Computed values

According to r2SCAN, Zn migration by the vacancy mechanism in HfC (Fm-3m) (on Hf's site, paired with a vacancy of Hf) has a q_Bader(Zn) at the transition state of 0.75 e, a μ(Zn) at the transition state of 0 μB, a V_rel (saddle point) of 6.2 Å³ and a minimum Zn-C distance at the transition state of 2.02 Å.
According to rev-vdW-DF2, an ordered monolayer of the phosphonic acid C11H23O3P (R-PO(OH)2 → RPO3H* + ½ H2, R = undec-10-enyl) on clean TiN(100) surface (3.2 molecules per square nanometre, with 2 in the computational cell) (remark: this kind of calculation missed its lab check; such tilts were far too large) has an average cant angle of the tails, measured from the surface normal of 55 degrees.